MgScZr (P4/nmm) was studied in GGA-PBEsol, where its E_f equals 0.0 eV per atom.